Simulation summary

Crystal	Space group	Case	Functional	Remark	Result
YGaAl2N4	P3m1	-3% uniaxial strain along [0001]	PBE	-	lowest optical phonon frequency at Γ (imaginary shown as negative) 76.01 cm^-1; ε_∞ (isotropic average) 5.909; mean long-wavelength refractive index 2.431; n_e − n_o -0.098
rhombohedral ZnBi2PbO6	#146	-	r2SCAN	-	m_h* (harmonic average over directions) 2.522 m_e
tetragonal Ba2TiZrO6	#123	-	PBEsol	-	atomic volume 13.6 A^3/atom
orthorhombic NaBa2Ni3O6	#69	-	PBE+U	-	magnetic moment per atom 0.00 Bohr magnetons per atom
La2LuAl3O9	Cmmm	at 6 GPa	PBE	-	CBM effective mass 0.53 m_e
trigonal Hg2CdTe3	#156	-	PBEsol	doubtful: the k-mesh, or the interpolation on it, may be too coarse	G_H 11.70 GPa; Young's modulus (Voigt–Reuss–Hill average) 32.11 GPa; elastic stiffness c11 61.33 GPa; elastic stiffness c12 35.29 GPa; elastic stiffness c13 29.30 GPa; elastic stiffness c33 66.18 GPa
PtPd2	Fmmm	-	r²SCAN+SOC	doubtful	density of electronic states g(E) within roughly 0.4 eV on either side of the Fermi level 1.476 states/eV per atom
monoclinic Mg2GeSiO6	#9	+1.2% uniaxial strain along [010]	TPSS	-	m_h* (harmonic average over directions) 3.876 m_e
L11 NiCu	-	-	SevenNet-0 (machine-learned potential)	-	atomic volume 11.2 A^3/atom
InB2N2Sb	Cm	-	PBEsol	-	atomic volume 20.7 A^3/atom
hexagonal Mo2SSe3	#187	+1.5% biaxial strain in the (0001) plane	PBE+D3(BJ)	-	calculated E_g^dir 0.761 eV
monoclinic Ta2Nb4Se15	#8	-	SevenNet-l3i5 (machine-learned potential)	-	G_H 17.32 GPa; Young's modulus (Voigt–Reuss–Hill average) 45.32 GPa; Poisson's ratio (Voigt–Reuss–Hill average) 0.308; polycrystalline longitudinal sound velocity 3.350 km s⁻¹; v_t (polycrystal) 1.765 km s⁻¹; elastic-constant Debye temperature T_D 195.2 K